First-principles data

* CC(O)C(O)O adsorbed on the Cu (111) facet: rev-vdW-DF2 shortest bond from adsorbate C to surface Cu 1.91 Å, shortest bond from adsorbate O to surface Cu 2.05 Å, longest C-C bond length within the adsorbate 1.60 Å, longest C-O bond length within the adsorbate 1.27 Å
* gas-phase dissociation InCl2(NEtMe)⁺ → InCl2 + NEtMe⁺ (rearranged): ωB97M-V//ωB97X-D3(BJ) (remark: not checked against measurements; the ion is at best metastable) dissociation energy at 0 K -0.37 eV
* α-cristobalite SiO2(101) with 4.9 single silanols per nm², surface O atom (bonded to Si, and to Ru of the adsorbate; accepting an H bond from O; 0.4 Å below the adsorbate-free surface's top heavy atom) beside the adsorbed product of the step O-H* + RuCpEt(CO)2 → O-Ru(C5H5)(CO)2* + C2H6, coverage 0.61 per nm²: r2SCAN on r2SCAN+rVV10 geometries (remark: the product may have lower forms) Bader charge of O (ground state) -1.40 e, Bader charge of O (with the core hole, counting its charge) -0.84 e
* a-HfO$_{2}$ with a surface OH coverage of 6.7 per nm², reaction MoO2Cl2 → MoO2Cl* + Cl* at a full inhibitor layer of (dimethylamino)trimethylsilane (bound by SiMe3(NMe2) + H* → SiC3H9* + C2H7N; 2.5 per nm²), less one molecule per cell,, 1.19 nm² periodic slab model: rev-vdW-DF2//r2SCAN+rVV10 (remark: not checked against measurements; one patch of a glass that a learned potential made) reaction energy (from the separated reactants to the adsorbed products) -1.39 eV
* gas-phase formation of Ta(C$_{2}$H$_{5}$)Br$_{4}$ and Al(C$_{2}$H$_{5}$)$_{2}$Br from TaBr$_{5}$ and Al(C$_{2}$H$_{5}$)$_{3}$ via ligand exchange: collision theory for hard spheres 5 Å across (remark: not checked against measurements; no saddle was found, and the real rate may be far lower; one step's saddle wasn't found in DFT) log10 of an upper bound on the rate constant in cm³ molecule⁻¹ s⁻¹ (100 °C, high-pressure limit) -9.6, log10 of an upper bound on the rate constant in cm³ molecule⁻¹ s⁻¹ (200 °C, high-pressure limit) -9.6, log10 of an upper bound on the rate constant in cm³ molecule⁻¹ s⁻¹ (300 °C, high-pressure limit) -9.6, log10 of an upper bound on the rate constant in cm³ molecule⁻¹ s⁻¹ (400 °C, high-pressure limit) -9.5
* SiO2 on Si3N4, O atom (bonded to 2 Si at 1.61 to 1.63 Å with an angle of 144°; 5.6 Å into the amorphous SiO2 from the interface) in a stack: HSE06 ΔSCF (remark: atoms' shifts narrowly missed their lab check; one small model of the interface) core-level O 1s binding-energy shift (relative to the mean line inside the amorphous SiO2) -0.02 eV
* non-crystalline InGaZnO$_{4}$ formed by cooling at 270 kelvin per picosecond, O vacancy (charge +1; the missing O was bonded to 2 In, 1 Ga and 1 Zn; nearest metals Ga at 1.9 Å, Zn at 2.0 Å, In at 2.2 Å, In at 2.3 Å and In at 3.7 Å): HSE06 (remark: not checked against measurements; a learned potential made the glass; it may ionize in a larger cell) energy relative to the mean of the two neighbouring charge states (positive if this form is never stable) 0.89 eV
* reactant complex of the gas-phase oxidative addition CuCp + NH3 → CuH(NH2)Cp, calculated as a singlet: r2SCAN-D4//ωB97X-D3(BJ) (remark: not checked against measurements) enthalpy at 298 K relative to the separated reactants -152.9 kJ/mol